Computed values

ZnMgSe2 in I-42d was studied in r²SCAN, where its hole effective mass (harmonic mean over directions) equals 0.419 m_e and its ΔE relative to P-4m2 equals -4.28 meV per atom.
Within r²SCAN, Ag2LiRbTe2 in P-3m1 is found to have a hole effective mass (harmonic mean over directions) of 0.261 m_e.
Si2Sb2Te5Se in P1 was studied in optPBE-vdW, where its hole effective mass (harmonic mean over directions) equals 0.655 m_e, its maximum phonon frequency at Γ (simulation cell) equals 478.5 cm⁻¹ and its alloy formation enthalpy from the R-3 parent compounds SiSbTe3 and SiSbSe3 equals 2.858 meV per atom.
Within r²SCAN, CsGeSbI6 in P312 (remark: doubtful) is found to have a hole effective mass (harmonic mean over directions) of 6.649 m_e.
Within WC, AlInSc2N4 in R3m is found to have a hole effective mass (harmonic mean over directions) of 0.548 m_e.
TiTlAuAg2Te4 in P-42m was studied in GGA-PBEsol, where its hole effective mass (harmonic mean over directions) equals 0.387 m_e, its second-order elastic constant C11 equals 48.56 GPa, its second-order elastic constant C12 equals 31.41 GPa, its second-order elastic constant C13 equals 31.65 GPa and its second-order elastic constant C33 equals 50.49 GPa.
Within BLYP, ZnSrC2O6 in R-3 is found to have a hole effective mass (harmonic mean over directions) of 2.886 m_e, a GH of 25.05 GPa, a Young's modulus (Voigt–Reuss–Hill average) of 67.71 GPa, a second-order elastic constant C11 of 141.3 GPa and a second-order elastic constant C12 of 75.29 GPa.
B5P3AsSb in R3m was studied in MS1, where its hole effective mass (harmonic mean over directions) equals 0.321 m_e.
CdMg3O4 in R-3m was studied in GGA-PBEsol (remark: doubtful), where its hole effective mass (harmonic mean over directions) equals 0.952 m_e.
ZrHf3O8 in P1 was studied in r2SCAN+D3(BJ) (remark: doubtful), where its hole effective mass (harmonic mean over directions) equals 2.697 m_e.
SnAl4O8 in C2/m was studied in GGA-PBEsol, where its hole effective mass (harmonic mean over directions) equals 3.646 m_e, its GH equals 87.31 GPa, its Young's modulus (Voigt–Reuss–Hill average) equals 223.2 GPa, its isotropic Poisson ratio (VRH) equals 0.278 and its vL (polycrystal) equals 8.162 km/s.
Within HSE06+D3(BJ), AuNO2F6 in P2/m (remark: doubtful) is found to have a hole effective mass (harmonic mean over directions) of 4.233 m_e.
CuIn4AlS8 in P-42m was studied in r²SCAN (remark: doubtful), where its hole effective mass (harmonic mean over directions) equals 2.356 m_e.
Within GGA-PBEsol, Rh3InSr2O8 in R3m (remark: doubtful) is found to have a hole effective mass (harmonic mean over directions) of 2.840 m_e.
Within MGGAC, KHSe in Ama2 (remark: doubtful) is found to have a hole effective mass (harmonic mean over directions) of 3.384 m_e.
Within r²SCAN, ScYLi2Se2S2 in P2/m is found to have a hole effective mass (harmonic mean over directions) of 0.600 m_e, a maximum phonon frequency at Γ (simulation cell) of 331.5 cm⁻¹ and an alloy formation enthalpy from the P2/m parent compounds Li2YScSe4 and Li2YScS4 of 3.148 meV per atom.